DFT results

r2SCAN+rVV10 run on a-SiBCN containing 8 at.% H (Si₂₈B₂₄N₅₄C₈H₁₀ cell), reaction B-N + NH3 → B-NH2 + H-N of one molecule with one B-N bond, selected typical bond: 1.45 Å, target B coordination: 2 N and 1 C, leaving N coordination: 1 B and 2 Si, angles to the bond at that N: 104°, 116° (remark: barely checked against measurements; the glass is a bond-switching model; this glass's gap and easiest reactions may be those of defects; probably about 0.2 eV too low, to judge by coupled cluster on molecules; the attacked bond doesn't fully break) finished: reaction barrier measured from the free molecule and the empty glass = 2.20 eV
transition-state theory on rev-vdW-DF2//r2SCAN+rVV10 run on clean tungsten (110) surface, reaction Ta(NtBu)(NMe2)3 → Ta(NtBu)(NMe2)2* + NMe2* (Ta(NtBu)(NMe2)3 = (tert-butylimido)tris(dimethylamido)tantalum), cell footprint 1.13 nm², gas pressure set to 10 Pa (remark: this method missed its lab check on sticking probabilities) finished: log k (base 10, k in s⁻¹) for the surface reaction from the adsorbed state at 250 °C = 10.8
LC-ωPBE-D3(BJ)/SMD//B3LYP-D4 run on splitting of the silicon model compound SiH2(SiH3)-SiH3 at the Si-Si bond by HCl in water, explicit solvation by 3 extra waters, 1 molar etchant in preassociated form, direct channel, not via an adduct (remark: this method missed its lab check) finished: overall free-energy barrier ΔG‡ (25 °C, largest climb from the reactants or any earlier minimum) = 135.0 kJ/mol, common logarithm of the transition-state theory (TST) rate per bond per second with 1 molar pre-associated etchant at 25 °C = -10.9
r2SCAN molecular dynamics run on Si0.5Ge0.5(100)-(2×1), with one H on each dimer atom, then modified (added HF: 2.4 per nm²), recoil ejection of SiF3 from the surface, kick along the outward normal to the group SiF3 as a whole, which has 1 Si-Ge bond to the surface and whose Si lies 1.01 Å below the highest atom, 1.22 nm² cell at 0 K, one trajectory after a recoil of 4.088 eV finished: displacement of the most displaced slab atom as the departing SiF3 clears the surface = 0.59 Å
DFT (r2SCAN) run on Ge, pair made of interstitial oxygen and interstitial oxygen, at the measured lattice, charge 0, Cs symmetry, local vibrational mode: the 3rd highest of 4, shared by the defect's O and O finished: harmonic frequency = 543 cm-1, harmonic frequency calculated in the 64-atom host supercell with one k-point = 549 cm-1, harmonic frequency with ¹⁸O replacing ¹⁶O at both O sites of the defect = 520 cm-1
harmonic transition-state theory on optB88-vdW//rev-vdW-DF2 run on bond scission of adsorbed CH3C(O)CHC(CH2)O that gives CH2C(O)CHC(CH2)O* and H* on ruthenium (10-15) (remark: the same calculation in rev-vdW-DF2 missed its lab check on barriers) finished: log10 of the rate constant of the forward reaction in s⁻¹ at 200 °C = 9.8, log10 of the rate constant of the forward reaction in s⁻¹ at 300 °C = 10.2, log10 of the rate constant of the forward reaction in s⁻¹ at 400 °C = 10.6, log10 of the reverse rate coefficient in s⁻¹ per surface site at 300 °C, for unit coverages of the reacting species = 5.0
dielectric-dependent range-separated hybrid r2SCAN run on an adatom of Cl on free-standing monolayer 1T-HfSe2 (remark: depends on the cell's size; one charge is never the lowest in HSE06 (negative U); such values missed their lab check) finished: trap level Et − Ev (+/0) = 0.70 eV, trap depth Ec − Et (+/0) = 1.36 eV, (+1/0) charge transition level relative to the vacuum level = -5.80 eV
PBEsol + dilute-defect thermodynamics with r2SCAN vibrations run on AuAl2 in Fm-3m, vacancy on the aluminum sublattice (remark: the same calculation in r2SCAN missed its lab check on diffusion in compounds) finished: log10 of the equilibrium defect site fraction (per lattice site) at 400 °C, on-stoichiometry = -11.6, log10 of the equilibrium defect concentration per lattice site at 400 °C with 0.2 at.% excess Al = -13.8, log10 of the equilibrium defect concentration per lattice site at 400 °C with 0.2 at.% excess Au = -9.3
rev-vdW-DF2 run on reaction Si2H6* → SiH3SiH2* + H* on Si-terminated tetragonal MoSi2(112) precovered with 4.0 N(CH3)2 per nm², supercell area of 1.24 nm² (remark: this method missed its lab check on clean surfaces' barriers; the barrier may be too high, as the path starts above the reactants' lowest state; the saddle is mainly another motion than the bond's breaking; it binds differently on the clean surface) finished: transition-state energy relative to that on the clean surface, both referenced to the gas phase = 0.67 eV
transition-state theory on RPBE//r2SCAN+rVV10 run on α-cristobalite SiO2(101) with single silanols (one OH per surface Si) at 4.9 per nm², reaction O-SiMe3* + N2O → O-SiMe2(OMe)* + N2 (oxidant's insertion; following O-H* + SiMe3(NMe2) → O-SiMe3* + HNMe2; the grafted Si is bonded to one O of the surface), 1.63 nm² supercell (remark: not checked against measurements) finished: base-10 logarithm of the per-site rate (s⁻¹, per free site) of barrier crossing from the gas at 1 Torr and 100 °C = -36.7, base-10 logarithm of the per-site rate (s⁻¹, per free site) of barrier crossing from the gas at 1 Torr and 200 °C = -28.5, base-10 logarithm of the per-site rate (s⁻¹, per free site) of barrier crossing from the gas at 1 Torr and 300 °C = -23.1, base-10 logarithm of the per-site rate (s⁻¹, per free site) of barrier crossing from the gas at 1 Torr and 400 °C = -19.3
r2SCAN+rVV10 run on Pca2_1 ZrO2 (101) slab in vacuum (8 cation layers), polar axis ∥ c, double-sided NH3 adsorption at 1 per 37 Å² per face (remark: not checked against measurements; it may have no barrier to the lower form; sensitive to the arrangement of H; only metastable; the k-mesh can miss a band edge) finished: χ (bulk CBM, P⁺ surface) = 1.72 eV, EA (bulk band edge, negative polar face) = 3.00 eV
LAK on r2SCAN geometries run on a-In–Ga–Zn–O with cation ratio In:Ga:Zn = 2:2:1, Ga atom (bonded to 4 O at 1.84 to 1.90 Å), no defects, quench #3 (remark: such values missed their lab check; a learned potential made the glass; the sign means little, as η is near 1) finished: ⁷¹Ga quadrupole coupling constant (C_Q) = 13.0 MHz
transition-state theory on optB88-vdW//r2SCAN+rVV10 run on bare Mo(110), reaction Mo(PhEt)2 → C16H19Mo* + H* (by C-H scission; Mo(PhEt)2 = bis(ethylbenzene)molybdenum) at a full inhibitor layer of trimethoxy(propyl)silane (bound by Si(nPr)(OMe)3 → SiC5H13O2* + CH2O* + ½ H2; 2.0 per nm²), 1.54 nm² cell, gas at 10 Pa (remark: not checked against measurements; an unconfirmed saddle; with estimated vibrations) finished: Arrhenius parameter Ea for the rate constant from the adsorbed state at 250 °C = 1.19 eV, log k (base 10, k in s⁻¹) for the surface reaction from the adsorbed state at 250 °C = 1.0, log10 of the backward rate constant (s⁻¹) at 250 °C = 2.5, log10 of the reactive uptake coefficient at 250 °C = -8.0
LAK on r2SCAN geometries run on a-In–Ga–Zn–O with cation ratio In:Ga:Zn = 1:3:2, In atom (bonded to 5 O; 4.00 Å from the defect) at an O vacancy holding one H (charge +1; as H on metal; the missing O was bonded to 2 In, 1 Ga and 1 Zn; nearest metals Ga at 1.7 Å, In at 2.1 Å, In at 2.6 Å, Zn at 2.6 Å and Ga at 3.7 Å) (remark: such values missed their lab check, which had only other elements; a learned potential made the glass) finished: QCC C_Q for In-115 = -100 MHz
ωB97M-V//r2SCAN+rVV10 run on amorphous Al2O3 with 7.2 F/nm², reaction Al* + F* + Sn(acac)2(g) → Al(acac)* + SnF(acac)(g) at a top Al atom (originally bonded to 2 O and 2 F), 1.11 nm² supercell (remark: not checked against measurements; one patch of a glass that a learned potential made; the surface is metastable, as it has a lower form) finished: ΔE of ligand uptake = -0.99 eV
r2SCAN+rVV10 run on hexafluoroacetylacetone (enol) adsorbed on θ-TaN(0001), with a full layer of NH in the places of the next N, coverage 1.12 per nm², intact (remark: an idealized termination) finished: energy cost of deforming the surface to its adsorbed geometry = 0.01 eV, deformation energy of the adsorbate = 0.06 eV, interaction energy between the deformed adsorbate and the deformed surface = -0.87 eV, dispersion component of the adsorption energy from the nonlocal correlation functional = -0.54 eV
PBE0-D3(BJ) on r2SCAN+rVV10 geometries run on vitreous Zr2Al2O7, one He atom, at the bottleneck of one simulation cell, within a ring of 3 Al, 1 Zr and 4 O, centered 1.66 Å from the nearest atom of the unperturbed glass, shortest contact He···O 1.97 Å (remark: not checked against measurements; a learned potential made the glass) finished: overall permeation barrier along the optimal minimum-energy path (MEP) through the glass, referenced to the isolated gas species = 1.92 eV, overall diffusion barrier along the optimal minimum-energy path (MEP) through the glass, referenced to the lowest-energy site = 1.75 eV
DFT (r2SCAN) run on Mg-doped antipolar orthorhombic Pbca ZrO2 with 3.12% Mg on the cation sites and 1.56% charge-compensating O vacancies on the O sites, coherent with the (001) plane of the polar phase at +2% biaxial strain, in its own most stable orientation, one SQS supercell (Zr31MgO63) (remark: not checked against measurements) finished: smallest of the three pseudocubic lattice parameters = 4.969 Å, median of the three pseudocubic lattice parameters = 5.171 Å, largest pseudocubic lattice parameter = 5.383 Å
hybrid DFT (HSE06) run on oxygen vacancy near the a-ZrO2/a-Al2O3 interface, with the Fermi level at the a-ZrO2 VBM and O2 molecules as reference state, 0.6 Å into a-ZrO2 from interface 2, bonds to 1 aluminum and 3 zirconium (remark: one site in one model; a nearby site is lower; a lower state of another sort isn't counted; a lower structure may be missing; not checked against measurements) finished: defect formation energy in charge state +2 = -0.97 eV
ωB97M-V/SMD//B3LYP-D4 run on the second transition state in the aqueous cleavage of the Hf-O bond of Hf(OH)3-OHf(OH)3 (a cluster model of HfO2) by F⁻, 3 further explicit waters, etchant at 1 mol/L, a path on which the metal first binds the new group; at this point: Hf-O breaks finished: bond order (Wiberg) of the Hf–O linkage to the departing fragment = 0.07, IAO atomic charge at the Hf centre = 1.76 e, charge of the departing O atom in the intrinsic atomic orbital basis = -0.88 e
DFT (PBEsol) run on clean (2 × 1) Si(001) surface, band of the antisymmetric Si-H stretch of SiH2 bonded to two Si (one mode per cell) at the reacting site after the step SiH2(g) → SiH2* (at the two atoms of one dimer (bare Si and bare Si)), 2.4 nm² surface cell (remark: the product may have lower forms) finished: harmonic vibrational frequency = 2151 cm-1
r2SCAN+rVV10 run on atomic O adsorbed on fluorinated MgO(111), with 13.1 bridging F per nm², θ = 1.09 nm⁻² (remark: not checked against measurements; a bond of the surface opens) finished: E_ads (negative for stable adsorption) = -0.52 eV, binding energy relative to ½ O2 (negative = more stable than ½ O2) = 2.31 eV
r2SCAN+rVV10//rev-vdW-DF2 run on reaction 11/2 AlH3(N(CH3)3)(g) + TaF5(g) → Al3Ta(s) + 5/2 AlHF2(g) + 11/2 N(CH3)3(g) + 7 H2(g) (remark: this method missed its lab check, putting depositions too far uphill) finished: reaction energy (electronic) = -1.09 eV, free energy change of the reaction at 200 °C, 1 bar of each gas = -6.51 eV, free energy change of the reaction at 300 °C, 1 bar of each gas = -7.55 eV, free energy change of the reaction at 400 °C, 1 bar of each gas = -8.60 eV
r2SCAN ΔSCF on r2SCAN+rVV10 geometries run on bare C54-TiSi2(001), F atom (in F4Mo; bonded to Mo; one of 2 alike) of reacted MoF6 (split into F4Mo (on Si and Ti) and 2 × F (on Ti)), coverage 0.64 per nm² (remark: not checked against measurements; the thin slab distorts; the surface is metastable, as it has a lower form; other products may be lower) finished: ΔEB(F 1s) relative to Mo-bonded F in MoF6 gas with the surface's pre-adsorption work function added = -5.65 eV, initial-state part of BE(F 1s) + Φ(adsorbate-free surface) − BE(1s of Mo-bonded F in MoF6 gas) = -2.82 eV, electronic relaxation part of the work-function-corrected fluorine 1s XPS shift vs. F attached to Mo in MoF6 vapour (Φ of the adsorbate-free surface added) = -2.83 eV